Within transition-state theory on RPBE//r2SCAN+rVV10, the reaction SiH4(g) → SiH3* + H* (dissociative adsorption) at the two atoms of one dimer (bare Si and bare Si) on otherwise H-covered Si(001)-2×1 (2.36 nm² cell) (remark: r2SCAN+rVV10 missed its lab check on barriers) is found to have a base-10 logarithm of the per-site rate (s⁻¹, per free site) of barrier crossing from the gas at 1 Torr and 400 °C of -0.2, a base-10 logarithm of the per-site rate (s⁻¹, per free site) of barrier crossing from the gas at 1 Torr and 600 °C of 0.5, a base-10 logarithm of the per-site rate (s⁻¹, per free site) of barrier crossing from the gas at 1 Torr and 800 °C of 1.1 and a base-10 logarithm of the per-site rate (s⁻¹, per free site) of barrier crossing from the gas at 1 Torr and 1000 °C of 1.4. Within transition-state theory on HSE06-D3(BJ)//r2SCAN+rVV10, the etch step (*O)2SiF2 + HBr(g) → (*O)SiBrF2 + *OH (HBr breaking the Si-O back bond; once the site has reacted with 1 HF) on amorphous SiO2 surface with a coverage of 4.1 OH/nm² (Si site with initial bond lengths Si-F 1.57, 1.58 Å and Si-O 1.60, 1.61 Å, breaking the 1.61 Å bond, 1.45 nm² cell) (remark: r2SCAN+rVV10 missed its lab check on barriers; one patch of a glass that a learned potential made; one site of one small amorphous model; the surface is metastable, as it has a lower form) is found to have a log10 reaction rate (s⁻¹ per free site, from gas, 1 Torr, 25 °C) of -14.1, a log10 reaction rate (s⁻¹ per free site, from gas, 1 Torr, 250 °C) of -7.2, a log10 reaction rate (s⁻¹ per free site, from gas, 1 Torr, 600 °C) of -3.4, a log10 of the rate constant in s⁻¹ for reaction from the adsorbed state at 25 °C of -11.5, a log10 of the rate constant in s⁻¹ for reaction from the adsorbed state at 250 °C of -1.5 and a log10 of the rate constant in s⁻¹ for reaction from the adsorbed state at 600 °C of 3.8. The reaction GeH4(g) + H* → GeH3* + H2(g) (exchange with a surface group; the molecule's Ge atom gives one of its own H atoms to the leaving group, and takes the surface's) at a surface Ge atom next to Ge on hydrogen-covered silicon (001) 2×1 surface (2.36 nm² surface cell) was studied in transition-state theory on ωB97M-V//r2SCAN+rVV10 with a CCSD(T) cluster correction (remark: not checked against measurements; a lower path may exist), where its base-10 logarithm of the per-site rate (s⁻¹, per free site) of barrier crossing from the gas at 1 Torr and 400 °C equals -9.9, its base-10 logarithm of the per-site rate (s⁻¹, per free site) of barrier crossing from the gas at 1 Torr and 600 °C equals -6.4, its base-10 logarithm of the per-site rate (s⁻¹, per free site) of barrier crossing from the gas at 1 Torr and 800 °C equals -4.1, its base-10 logarithm of the per-site rate (s⁻¹, per free site) of barrier crossing from the gas at 1 Torr and 1000 °C equals -2.6 and its log10 of the rate constant in s⁻¹ from the adsorbed state at 400 °C equals -2.5.